Q: What does harmonic transition-state theory on rev-vdW-DF2 give for the reaction Ru(dmbd)(CO)3* → Ru(CH3C(CH)C(CH2)CH3)(CO)3* + H* on Ru(0001) precovered with 7.5 O per nm² (1.59 nm² cell, dmbd: 2,3-dimethylbutadiene) (remark: this method missed its lab check on clean surfaces' barriers; may be too fast, as any rise to the separated fragments isn't counted)?
A: The log10 of the reaction probability per collision from the gas (300 °C, if the layer doesn't block it) is 0.0.

Q: What does harmonic transition-state theory on r²SCAN+rVV10//rev-vdW-DF2 give for the reaction MoH2Cp2* → MoH2(cyclo[CCHCHCHCH])(Cp)* + H* on Mo(110) precovered with 1.1 (Cp) per nm² (1.75 nm² cell) (remark: the same calculation in rev-vdW-DF2 missed its lab check on clean surfaces' barriers; may be too fast, as any rise to the separated fragments isn't counted)?
A: The log10 of the reaction probability per collision from the gas (300 °C, if the layer doesn't block it) is 0.0.